Simulation summary

LAK on r²SCAN geometries gives a Ga atom (bonded to 4 O; 3.89 Å from the defect) at an O vacancy holding one H (charge +1; as H on metal; the missing O was bonded to 1 In, 1 Ga and 1 Zn; nearest metals Ga at 1.8 Å, Zn at 1.9 Å, In at 2.2 Å, Zn at 3.2 Å and Ga at 3.2 Å) in InGaZnO4 (amorphous, quench rate = 270 K/ps) (remark: such values missed their lab check; a learned potential made the glass) a ⁷¹Ga QCC (C_Q) of -14.7 MHz.